Q: What does harmonic transition-state theory on r²SCAN+rVV10//rev-vdW-DF2 give for conversion of the ring species cyclo[C(CHCH$_3$)CCHCHCH]* to cyclo[C(CCH$_3$)CCHCHCH]* with release of H* onto Ni/Si-terminated NiSi(111) (remark: the same calculation in rev-vdW-DF2 missed its lab check on barriers)?
A: The log10(k$_1$/s⁻¹), forward step, T = 200 °C is 2.1, the log10(k$_1$/s⁻¹), forward step, T = 300 °C is 4.2, the log10(k$_1$/s⁻¹), forward step, T = 400 °C is 5.7 and the log10 k$_b$ (s⁻¹ per site, unit coverages) at 300 °C is 4.5.